DFT results

According to DFT-PBEsol, a (10-10)-oriented surface of Sc2Co3Si (scandium cobalt silicide) (P63/mmc) (film thickness 12.9 Å) has an E_vac − EF of 3.6 eV.

According to DFT-PBEsol, a (001)-oriented surface of Pd-Al compound Pd4Al (P213) (film thickness 9.9 Å) has an E_vac − EF of 4.7 eV.

At the DFT-r2SCAN level, the (010) surface of PtSeTe (P21/m) (9.8 Å film) shows an E_vac − EF of 5.0 eV.

According to TM, the (100) surface of LaAuN (P4/nmm) (7.3 Å film) has an E_vac − EF of 3.0 eV.

At the mBEEF level, a HgAsP(11-20) slab (P3m1) (film thickness 10.5 Å) shows an E_vac − EF of 4.9 eV.

At the DFT-HSE06 level, a (001)-oriented surface of Mg-In compound MgIn8 (I4/mmm) (film thickness 4.9 Å) (remark: doubtful) shows an E_vac − EF of 4.2 eV.

At the DFT-HSE06 level, the (010) surface of HfZr2MoC4 (C2/m) (8.1 Å film) shows an E_vac − EF of 3.3 eV.

At the DFT-r2SCAN level, a (100)-oriented surface of Mo-Ir compound MoIr2 (Pnma) (film thickness 4.8 Å) shows an E_vac − EF of 4.9 eV.

According to DFT-PBEsol, the (110) surface of HfTiAg2 (P4mm) (4.7 Å film) has an E_vac − EF of 4.2 eV.

According to DFT-r2SCAN, a (100)-oriented surface of Zr-Ir compound Zr3Ir (I-42m) (film thickness 13.3 Å) has an E_vac − EF of 3.4 eV.

According to HSE12s, a (11-20)-oriented surface of Hf2ZrN2 (hafnium zirconium nitride) (R3m) (film thickness 6.4 Å) has an E_vac − EF of 3.5 eV.

At the r²SCAN+D3(BJ)-ATM+SOC level, a (001)-oriented surface of Au-Ag-Zn compound Au3Ag2Zn2 (C2/m) (film thickness 12.6 Å) shows an E_vac − EF of 4.8 eV.

At the r²SCAN+D3(BJ) level, a (100)-oriented surface of BaIrSnGe (barium iridium tin germanide) (P4/nmm) (film thickness 8.4 Å) shows an E_vac − EF of 2.9 eV.

According to DFT-r2SCAN, a (110)-oriented surface of Ti-Pt-Cu-Al compound TiPt2CuAl2 (P2/m) (film thickness 7.5 Å) has an E_vac − EF of 4.2 eV.

According to DFT-PBEsol, a (010)-oriented surface of NaMn3O6 (sodium manganese oxide) (C2/m) (film thickness 16.9 Å) has an E_vac − EF of 4.6 eV.

According to DFT (LDA), a neutral Al-on-Mg antisite in a sheet of Mg2Al2S2Se3 (36-atom cell) has an E_vac − EF of 3.3 eV.

At the r²SCAN+SOC level, a (110)-oriented surface of Mo-Ru compound Mo8Ru (I4/mmm) (film thickness 6.6 Å) shows an E_vac − EF of 4.8 eV.

According to v2-sregTM, a (100)-oriented surface of Sr-Pd-Bi compound Sr2Pd2Bi3 (C2/m) (film thickness 5.3 Å) (remark: doubtful) has an E_vac − EF of 2.7 eV.

At the DFT-HSE06 level, a (0001) thin film of Sc-Zr-In compound ScZr3In3 (~12 Å thick, indexed on the ordered crystal's axes, outermost In replaced by Al) (remark: doubtful: this k-mesh is coarse for a metal) shows an E_vac − EF of 3.9 eV.

According to DFT-PBEsol, a (010)-oriented surface of Pd4BiAs3 (palladium bismuth arsenide) (Imm2) (film thickness 6.0 Å) has an E_vac − EF of 5.0 eV.

At the DFT-r2SCAN level, a (110) thin film of Ta-Ni-Al compound TaNiAl2 (~8 Å thick, indexed on the ordered crystal's axes, outermost Al replaced by Ge) shows an E_vac − EF of 4.2 eV.

At the DFT-r2SCAN level, a (001) film of Mo (about 8 Å thick, with Nb for the outermost Mo) shows an E_vac − EF of 3.8 eV.

According to DFT-r2SCAN, a TiSbTe(100) slab (Immm) (film thickness 11.1 Å) has an E_vac − EF of 4.4 eV.

At the DFT-PBEsol level, the (001) surface of IrCo2 (C2/m) (11.6 Å film) shows an E_vac − EF of 5.4 eV.

According to DFT-PBEsol, a (110)-oriented surface of Sc-Co-Cu-In compound ScCoCuIn (F-43m) (film thickness 4.4 Å) has an E_vac − EF of 3.6 eV.

According to PBEsol+SOC, the (100) surface of UBC (Cmcm) (5.4 Å film) has an E_vac − EF of 3.6 eV.

At the HSEsol level, a (001)-oriented surface of Zr2InN (zirconium indium nitride) (Cmcm) (film thickness 6.9 Å) shows an E_vac − EF of 3.5 eV.

According to DFT-HSE06, a (311)-oriented surface of Mn-Pt compound Mn3Pt (Pm-3m) (film thickness 4.3 Å) (remark: doubtful) has an E_vac − EF of 4.2 eV.

According to DFT-HSE06, a (100)-oriented surface of La-Rh-Sn compound LaRhSn2 (Cmcm) (film thickness 6.8 Å) has an E_vac − EF of 3.7 eV.

At the DFT-r2SCAN level, a (110)-oriented surface of Fe-Co-Ni compound FeCoNi4 (Pmm2) (film thickness 4.0 Å) shows an E_vac − EF of 4.9 eV.

According to DFT-PBEsol, a (110)-oriented surface of Zn-In compound ZnIn8 (I4/mmm) (film thickness 14.0 Å) has an E_vac − EF of 4.0 eV.

According to DFT (LDA), a (11-20) thin film of SrMgZn2Ge2 (strontium magnesium zinc germanide) (~9 Å thick, indexed on the ordered crystal's axes, outermost Zn replaced by In) has an E_vac − EF of 3.9 eV.